At the r2SCAN level, the (111) facet of Ba2SrWO6 [C2/m] (remark: perhaps lowered by a distortion) shows a surface formation energy of 0.86 J/m2.
According to r2SCAN, the (010) facet of Bi4Ta2O11 [P-1] has a surface formation energy of 0.59 J/m2.
At the r2SCAN level, the (001) facet of SrPt3O6 [Cmmm] (remark: may be polar) shows a surface formation energy of 1.16 J/m2.
According to PBEsol, the (105) facet of Ta2Ru [I4/mmm] has a surface formation energy of 2.81 J/m2.
At the r2SCAN level, the (21-37) facet of Ta2Nb3Mo2 [R-3m] shows a surface formation energy of 2.91 J/m2.
At the r2SCAN level, the (031) facet of FeZrSbO6 [P21/c] shows a surface formation energy of 1.38 J/m2.
According to r2SCAN, the (01-12) surface of MgAg3In3 [R-3] has a surface formation energy of 0.77 J/m2.
At the r2SCAN+rVV10 level, the (111) facet of GdRuGa3 [Pm-3m] shows a surface formation energy of 1.76 J/m2.